Relaxed structures from a DFT study of interstitial H at the Zn core of the 30° Shockley partial in ZnTe (F-43m)

They can include metastable forms and reference structures, such as a clean host or a free molecule. Learned potentials proposed many of the starting structures, and made any amorphous part.

The defect in the perfect supercell (HTe288Zn288, charge +1), relaxed in r2SCAN:
577
Lattice="22.469 -21.184 0 22.469 21.184 0 0 0 17.2967" pbc="T T T"
Te 22.467 -18.537 0.004
Zn 24.963 -17.658 0.005
Te 17.475 -15.003 0.004
Te 24.961 -15.008 0.005
Zn 19.971 -14.122 0.004
Zn 27.454 -14.131 0.009
Te 12.481 -11.474 0.004
Te 19.971 -11.475 0.003
Te 27.456 -11.477 0.004
Zn 14.978 -10.593 0.004
Zn 22.465 -10.591 0.004
Zn 29.943 -10.596 0.047
Te 14.978 -7.946 0.004
Te 22.465 -7.944 0.003
Te 29.94 -7.946 0.005
Zn 9.985 -7.065 0.004
Zn 17.473 -7.064 0.004
Zn 24.956 -7.057 0.005
Te 9.984 -4.417 0.004
Te 17.474 -4.416 0.004
Te 24.96 -4.411 0.004
Te 32.443 -4.354 0.019
Te 39.948 -4.41 0.006
Zn 4.993 -3.535 0.004
Zn 12.481 -3.539 0.004
Zn 19.968 -3.532 0.004
Zn 27.449 -3.521 0.008
Zn 34.96 -3.501 0.022
Te 4.99 -0.887 0.004
Te 12.481 -0.889 0.004
Te 19.97 -0.884 0.004
Te 27.457 -0.878 0.004
Te 34.952 -0.864 0.006
Te 42.442 -0.881 0.004
Zn 0.002 0 0.005
Zn 7.488 -0.012 0.004
Zn 14.978 -0.012 0.004
Zn 22.464 0 0.004
Zn 29.948 0.014 0.007
Zn 37.454 0.013 0.007
Te 7.486 2.639 0.005
Te 14.979 2.639 0.004
Te 22.466 2.648 0.004
Te 29.955 2.657 0.004
Te 37.449 2.656 0.004
Zn 9.983 3.507 0.005
Zn 17.476 3.52 0.005
Zn 24.962 3.532 0.004
Zn 32.452 3.538 0.005
Zn 39.947 3.535 0.004
Te 9.982 6.164 0.006
Te 17.478 6.172 0.006
Te 24.963 6.179 0.004
Te 32.453 6.183 0.004
Zn 12.495 6.994 0.027
Zn 19.976 7.057 0.004
Zn 27.46 7.064 0.004
Zn 34.95 7.064 0.004
Te 19.975 9.707 0.006
Te 27.46 9.71 0.004
Zn 22.475 10.592 0.005
Zn 29.957 10.592 0.004
Te 14.988 13.237 0.018
Te 22.469 13.239 0.004
Te 29.957 13.239 0.004
Zn 17.498 14.129 0.008
Zn 24.968 14.122 0.004
Te 24.964 16.769 0.004
Zn 19.981 17.657 0.005
Zn 32.371 -6.975 0.141
Te 12.514 9.669 0.06
Zn 21.22 -17.654 2.166
Te 21.218 -15.006 2.166
Te 28.704 -15.013 2.168
Zn 16.227 -14.121 2.166
Zn 23.712 -14.125 2.167
Te 16.226 -11.475 2.166
Te 23.713 -11.476 2.166
Te 31.195 -11.492 2.181
Zn 11.233 -10.593 2.166
Zn 18.722 -10.593 2.166
Zn 26.204 -10.592 2.17
Zn 33.667 -10.596 2.196
Te 11.233 -7.946 2.166
Te 18.722 -7.946 2.165
Te 26.205 -7.944 2.167
Te 33.707 -7.946 2.179
Zn 13.729 -7.065 2.166
Zn 21.215 -7.061 2.166
Zn 28.691 -7.054 2.18
Zn 36.206 -7.044 2.178
Te 6.239 -4.416 2.166
Te 13.729 -4.417 2.166
Te 21.217 -4.414 2.166
Te 28.703 -4.409 2.168
Te 36.201 -4.405 2.17
Zn 8.737 -3.538 2.166
Zn 16.225 -3.537 2.166
Zn 23.709 -3.528 2.167
Zn 31.183 -3.495 2.196
Zn 38.705 -3.521 2.169
Te 1.247 -0.884 2.166
Te 8.736 -0.889 2.167
Te 16.226 -0.888 2.166
Te 23.713 -0.882 2.166
Te 31.2 -0.86 2.172
Te 38.697 -0.878 2.167
Zn 3.744 -0.005 2.166
Zn 11.232 -0.013 2.166
Zn 18.721 -0.005 2.166
Zn 26.207 0.005 2.167
Zn 33.701 0.014 2.172
Zn 41.196 0.004 2.167
Te 3.741 2.644 2.166
Te 11.232 2.638 2.168
Te 18.723 2.644 2.167
Te 41.192 2.649 2.166
Te 26.21 2.65 2.166
Te 33.702 2.657 2.167
Zn 6.237 3.519 2.167
Zn 13.732 3.502 2.171
Zn 21.219 3.529 2.166
Zn 28.705 3.537 2.167
Zn 36.2 3.537 2.167
Te 13.741 6.154 2.184
Te 21.219 6.177 2.167
Te 28.707 6.182 2.166
Te 36.199 6.182 2.166
Zn 8.73 7.036 2.172
Zn 16.234 7.053 2.167
Zn 23.717 7.061 2.166
Zn 31.205 7.064 2.166
Te 16.228 9.706 2.169
Te 23.716 9.709 2.167
Te 31.205 9.71 2.166
Zn 18.732 10.591 2.167
Zn 26.214 10.593 2.166
Te 18.727 13.239 2.17
Te 26.212 13.239 2.166
Zn 21.228 14.124 2.167
Zn 28.71 14.12 2.166
Te 21.221 16.771 2.167
Zn 23.72 17.653 2.166
Te 22.467 -18.537 4.328
Zn 24.963 -17.657 4.329
Te 17.474 -15.005 4.328
Te 24.962 -15.008 4.328
Zn 19.97 -14.123 4.328
Zn 27.455 -14.128 4.33
Te 12.481 -11.474 4.328
Te 19.97 -11.476 4.328
Te 27.454 -11.478 4.329
Zn 14.978 -10.593 4.328
Zn 22.463 -10.592 4.328
Zn 29.941 -10.591 4.342
Te 14.978 -7.946 4.328
Te 22.464 -7.945 4.328
Te 29.953 -7.944 4.33
Zn 9.985 -7.065 4.328
Zn 17.473 -7.065 4.327
Zn 24.955 -7.058 4.331
Zn 32.442 -7.053 4.342
Te 9.985 -4.417 4.328
Te 17.474 -4.417 4.327
Te 24.959 -4.412 4.328
Te 32.452 -4.408 4.33
Te 39.945 -4.411 4.329
Zn 4.993 -3.534 4.328
Zn 12.481 -3.538 4.328
Zn 19.968 -3.533 4.328
Zn 27.45 -3.524 4.331
Zn 34.948 -3.52 4.334
Te 4.991 -0.886 4.328
Te 12.481 -0.889 4.328
Te 19.97 -0.885 4.328
Te 27.456 -0.879 4.329
Te 34.95 -0.877 4.329
Te 42.441 -0.882 4.328
Zn 0.001 0 4.328
Zn 7.488 -0.008 4.328
Zn 14.979 -0.013 4.33
Zn 22.464 0 4.328
Zn 29.947 0.015 4.336
Zn 37.449 0.006 4.329
Te 7.487 2.642 4.328
Te 14.981 2.637 4.333
Te 22.466 2.648 4.328
Te 29.954 2.658 4.33
Te 37.447 2.65 4.328
Zn 9.983 3.517 4.329
Zn 17.476 3.525 4.328
Zn 24.962 3.533 4.328
Zn 32.452 3.538 4.33
Zn 39.944 3.533 4.328
Te 9.984 6.17 4.331
Te 17.476 6.176 4.33
Te 24.963 6.179 4.328
Te 32.453 6.182 4.328
Zn 12.477 7.051 4.332
Zn 19.975 7.059 4.329
Zn 27.459 7.065 4.327
Zn 34.95 7.063 4.328
Te 12.482 9.705 4.33
Te 19.971 9.708 4.329
Te 27.46 9.711 4.328
Zn 14.98 10.594 4.33
Zn 22.471 10.592 4.328
Zn 29.958 10.592 4.328
Te 14.98 13.242 4.33
Te 22.469 13.239 4.329
Te 29.957 13.239 4.328
Zn 17.481 14.128 4.329
Zn 24.967 14.122 4.328
Te 24.965 16.77 4.328
Zn 19.976 17.656 4.329
Zn 21.219 -17.654 6.49
Te 21.218 -15.007 6.49
Te 28.706 -15.011 6.49
Zn 16.226 -14.123 6.49
Zn 23.712 -14.125 6.49
Te 16.226 -11.476 6.49
Te 23.711 -11.477 6.49
Te 31.204 -11.48 6.49
Zn 11.233 -10.593 6.49
Zn 18.721 -10.594 6.49
Zn 26.202 -10.592 6.49
Zn 33.696 -10.593 6.49
Te 11.233 -7.946 6.49
Te 18.721 -7.946 6.49
Te 26.208 -7.944 6.49
Te 33.703 -7.945 6.489
Zn 13.729 -7.065 6.49
Zn 21.214 -7.062 6.49
Zn 28.697 -7.055 6.49
Zn 36.199 -7.053 6.49
Te 6.24 -4.416 6.49
Te 13.729 -4.418 6.49
Te 21.216 -4.415 6.49
Te 28.705 -4.41 6.49
Te 36.199 -4.409 6.49
Zn 8.737 -3.536 6.49
Zn 16.226 -3.539 6.49
Zn 23.709 -3.528 6.49
Zn 31.197 -3.521 6.49
Zn 38.699 -3.524 6.49
Te 1.247 -0.884 6.49
Te 8.736 -0.887 6.49
Te 16.228 -0.891 6.49
Te 23.712 -0.882 6.49
Te 31.203 -0.877 6.49
Te 38.696 -0.88 6.49
Zn 3.744 -0.004 6.49
Zn 11.233 -0.01 6.49
Zn 18.722 -0.004 6.49
Zn 26.205 0.004 6.49
Zn 33.699 0.008 6.49
Zn 41.195 0.003 6.49
Te 3.742 2.645 6.49
Te 11.233 2.64 6.49
Te 18.723 2.645 6.49
Te 41.192 2.648 6.49
Te 26.21 2.65 6.49
Te 33.701 2.652 6.49
Zn 6.237 3.522 6.49
Zn 13.728 3.521 6.49
Zn 21.22 3.529 6.49
Zn 28.703 3.54 6.49
Zn 36.199 3.534 6.49
Te 13.73 6.174 6.49
Te 21.22 6.177 6.49
Te 28.707 6.185 6.49
Te 36.198 6.18 6.49
Zn 8.729 7.052 6.49
Zn 16.227 7.057 6.49
Zn 23.717 7.061 6.49
Zn 31.204 7.065 6.49
Te 16.225 9.708 6.49
Te 23.715 9.709 6.49
Te 31.205 9.711 6.49
Zn 18.726 10.593 6.49
Zn 26.213 10.593 6.49
Te 18.723 13.24 6.49
Te 26.213 13.24 6.49
Zn 21.224 14.124 6.49
Zn 28.71 14.121 6.49
Te 21.22 16.771 6.49
Zn 23.719 17.653 6.49
Zn 27.455 -14.128 8.649
Zn 29.941 -10.591 8.638
Te 29.953 -7.944 8.649
Zn 24.955 -7.059 8.649
Zn 32.442 -7.053 8.637
Te 32.452 -4.408 8.649
Zn 27.45 -3.524 8.648
Zn 34.948 -3.519 8.646
Zn 14.979 -0.013 8.65
Zn 29.947 0.015 8.644
Te 14.981 2.637 8.647
Te 29.954 2.658 8.65
Te 9.984 6.17 8.649
Te 17.476 6.176 8.65
Zn 12.477 7.051 8.647
Te 12.482 9.705 8.65
Zn 14.98 10.595 8.649
Te 14.98 13.242 8.65
Te 22.467 -18.537 8.652
Zn 24.963 -17.657 8.651
Te 17.474 -15.005 8.652
Te 24.962 -15.008 8.652
Zn 19.97 -14.123 8.652
Te 12.481 -11.474 8.652
Te 19.97 -11.476 8.652
Te 27.454 -11.478 8.65
Zn 14.978 -10.593 8.652
Zn 22.463 -10.592 8.652
Te 14.978 -7.946 8.652
Te 22.464 -7.945 8.652
Zn 9.985 -7.065 8.652
Zn 17.473 -7.065 8.652
Te 9.985 -4.417 8.652
Te 17.474 -4.417 8.652
Te 24.959 -4.412 8.651
Te 39.945 -4.411 8.651
Zn 4.993 -3.534 8.652
Zn 12.481 -3.538 8.652
Zn 19.968 -3.533 8.652
Te 4.991 -0.886 8.652
Te 12.481 -0.889 8.651
Te 19.97 -0.885 8.652
Te 27.457 -0.879 8.651
Te 34.95 -0.877 8.651
Te 42.441 -0.882 8.652
Zn 0.001 0 8.652
Zn 7.488 -0.008 8.651
Zn 22.464 0 8.652
Zn 37.449 0.006 8.651
Te 7.487 2.642 8.651
Te 22.466 2.648 8.652
Te 37.447 2.65 8.652
Zn 9.983 3.517 8.65
Zn 17.476 3.525 8.651
Zn 24.962 3.533 8.652
Zn 32.452 3.538 8.65
Zn 39.944 3.532 8.652
Te 24.963 6.179 8.652
Te 32.453 6.182 8.652
Zn 19.975 7.059 8.651
Zn 27.459 7.065 8.652
Zn 34.95 7.063 8.652
Te 19.971 9.708 8.65
Te 27.46 9.711 8.652
Zn 22.471 10.592 8.652
Zn 29.958 10.592 8.652
Te 22.469 13.239 8.651
Te 29.957 13.239 8.652
Zn 17.481 14.128 8.65
Zn 24.967 14.122 8.652
Te 24.965 16.769 8.652
Zn 19.976 17.656 8.651
Zn 21.22 -17.654 10.813
Te 21.218 -15.006 10.814
Te 28.704 -15.013 10.812
Zn 16.227 -14.121 10.814
Zn 23.712 -14.125 10.812
Te 16.226 -11.475 10.814
Te 23.713 -11.476 10.814
Te 31.195 -11.491 10.798
Zn 11.233 -10.593 10.814
Zn 18.722 -10.593 10.814
Zn 26.204 -10.592 10.81
Zn 33.667 -10.596 10.784
Te 11.233 -7.946 10.814
Te 18.722 -7.946 10.814
Te 26.205 -7.945 10.812
Te 33.707 -7.946 10.8
Zn 13.729 -7.065 10.814
Zn 21.215 -7.061 10.814
Zn 28.69 -7.054 10.799
Zn 36.206 -7.044 10.802
Te 6.239 -4.416 10.814
Te 13.729 -4.417 10.814
Te 21.217 -4.414 10.814
Te 28.702 -4.409 10.812
Te 36.202 -4.405 10.809
Zn 8.737 -3.538 10.814
Zn 16.225 -3.537 10.814
Zn 23.709 -3.528 10.813
Zn 31.183 -3.496 10.784
Zn 38.705 -3.521 10.811
Te 1.247 -0.884 10.814
Te 8.736 -0.889 10.813
Te 16.226 -0.888 10.814
Te 23.713 -0.882 10.814
Te 31.2 -0.86 10.808
Te 38.697 -0.878 10.813
Zn 3.744 -0.005 10.814
Zn 11.232 -0.013 10.813
Zn 18.721 -0.005 10.813
Zn 26.207 0.005 10.812
Zn 33.701 0.014 10.808
Zn 41.196 0.004 10.813
Te 3.741 2.644 10.813
Te 11.232 2.638 10.812
Te 18.723 2.644 10.813
Te 41.192 2.649 10.814
Te 26.21 2.65 10.814
Te 33.702 2.656 10.813
Zn 6.237 3.519 10.813
Zn 13.732 3.502 10.809
Zn 21.219 3.529 10.814
Zn 28.705 3.537 10.813
Zn 36.2 3.537 10.813
Te 13.74 6.155 10.795
Te 21.219 6.177 10.813
Te 28.707 6.182 10.814
Te 36.199 6.182 10.814
Zn 8.73 7.036 10.808
Zn 16.234 7.053 10.813
Zn 23.717 7.061 10.814
Zn 31.205 7.064 10.814
Te 16.228 9.706 10.81
Te 23.716 9.709 10.813
Te 31.205 9.71 10.814
Zn 18.731 10.591 10.813
Zn 26.214 10.592 10.814
Te 18.727 13.239 10.81
Te 26.212 13.239 10.814
Zn 21.228 14.124 10.813
Zn 28.71 14.12 10.814
Te 21.221 16.771 10.813
Zn 23.72 17.653 10.814
Zn 32.37 -6.975 12.837
Zn 29.943 -10.596 12.932
Te 12.514 9.669 12.919
Te 22.467 -18.537 12.976
Zn 24.963 -17.658 12.975
Te 17.475 -15.003 12.976
Te 24.961 -15.008 12.975
Zn 19.971 -14.122 12.976
Zn 27.454 -14.131 12.97
Te 12.481 -11.474 12.976
Te 19.971 -11.475 12.976
Te 27.456 -11.478 12.976
Zn 14.978 -10.593 12.976
Zn 22.465 -10.591 12.976
Te 14.978 -7.946 12.976
Te 22.465 -7.944 12.976
Te 29.939 -7.946 12.974
Zn 9.985 -7.065 12.976
Zn 17.473 -7.064 12.976
Zn 24.956 -7.057 12.974
Te 9.984 -4.417 12.976
Te 17.474 -4.416 12.976
Te 24.96 -4.411 12.976
Te 32.443 -4.354 12.96
Te 39.948 -4.41 12.974
Zn 4.993 -3.536 12.976
Zn 12.481 -3.538 12.976
Zn 19.968 -3.532 12.976
Zn 27.449 -3.521 12.971
Zn 34.96 -3.502 12.958
Te 4.99 -0.887 12.976
Te 12.481 -0.889 12.976
Te 19.97 -0.884 12.976
Te 27.457 -0.878 12.976
Te 34.952 -0.864 12.974
Te 42.442 -0.881 12.976
Zn 0.002 0 12.975
Zn 7.488 -0.012 12.975
Zn 14.978 -0.012 12.976
Zn 22.464 0 12.976
Zn 29.948 0.014 12.973
Zn 37.454 0.013 12.973
Te 7.486 2.639 12.975
Te 14.979 2.639 12.975
Te 22.466 2.648 12.976
Te 29.955 2.657 12.976
Te 37.449 2.656 12.976
Zn 9.983 3.507 12.975
Zn 17.476 3.52 12.975
Zn 24.962 3.532 12.976
Zn 32.452 3.538 12.975
Zn 39.947 3.535 12.976
Te 9.982 6.164 12.973
Te 17.477 6.172 12.974
Te 24.963 6.179 12.976
Te 32.453 6.183 12.976
Zn 12.494 6.995 12.952
Zn 19.977 7.057 12.976
Zn 27.46 7.064 12.976
Zn 34.95 7.064 12.976
Te 19.975 9.707 12.973
Te 27.46 9.71 12.976
Zn 15.023 10.587 12.988
Zn 22.475 10.592 12.975
Zn 29.958 10.592 12.976
Te 14.988 13.237 12.962
Te 22.469 13.239 12.976
Te 29.957 13.239 12.976
Zn 17.498 14.129 12.972
Zn 24.968 14.122 12.976
Te 24.964 16.769 12.976
Zn 19.981 17.657 12.975
Zn 21.223 -17.65 15.138
Te 21.221 -15.004 15.138
Te 28.686 -15.029 15.138
Zn 16.227 -14.121 15.138
Zn 23.715 -14.123 15.138
Te 16.227 -11.474 15.138
Te 23.716 -11.475 15.138
Te 31.14 -11.515 15.138
Zn 11.233 -10.593 15.138
Zn 18.722 -10.592 15.138
Zn 26.206 -10.589 15.138
H 33.684 -9.233 15.138
Te 11.233 -7.946 15.138
Te 18.722 -7.945 15.138
Te 26.208 -7.942 15.138
Te 33.701 -7.547 15.137
Zn 13.729 -7.065 15.138
Zn 21.215 -7.061 15.138
Zn 28.69 -7.044 15.138
Zn 36.361 -6.98 15.138
Te 6.239 -4.417 15.138
Te 13.729 -4.417 15.138
Te 21.217 -4.414 15.138
Te 28.701 -4.405 15.138
Te 36.215 -4.357 15.138
Zn 8.737 -3.538 15.138
Zn 16.225 -3.537 15.138
Zn 23.71 -3.528 15.138
Zn 31.181 -3.501 15.138
Zn 38.733 -3.499 15.138
Te 1.245 -0.886 15.138
Te 8.735 -0.889 15.138
Te 16.226 -0.888 15.138
Te 23.713 -0.881 15.138
Te 31.201 -0.863 15.138
Te 38.703 -0.863 15.138
Zn 3.742 -0.01 15.138
Zn 11.232 -0.014 15.138
Zn 18.722 -0.005 15.138
Zn 26.207 0.005 15.138
Zn 33.701 0.014 15.138
Zn 41.205 0.011 15.138
Te 3.736 2.639 15.138
Te 11.232 2.638 15.138
Te 18.723 2.644 15.138
Te 26.21 2.65 15.138
Te 33.702 2.657 15.138
Te 41.195 2.655 15.138
Zn 6.232 3.503 15.138
Zn 13.73 3.508 15.138
Zn 21.219 3.528 15.138
Zn 28.705 3.537 15.138
Zn 36.2 3.537 15.138
Te 13.732 6.164 15.138
Te 21.22 6.177 15.138
Te 28.707 6.183 15.138
Te 36.199 6.182 15.138
Zn 8.707 6.994 15.138
Zn 16.235 7.037 15.138
Zn 23.718 7.061 15.138
Zn 31.205 7.064 15.138
Te 16.245 9.693 15.138
Te 23.716 9.709 15.138
Te 31.205 9.71 15.138
Zn 11.233 9.934 15.139
Zn 18.747 10.592 15.138
Zn 26.214 10.592 15.138
Te 18.727 13.239 15.138
Te 26.212 13.239 15.138
Zn 21.229 14.125 15.138
Zn 28.71 14.12 15.138
Te 21.22 16.77 15.138
Zn 23.72 17.651 15.138
Zn 15.023 10.587 17.288
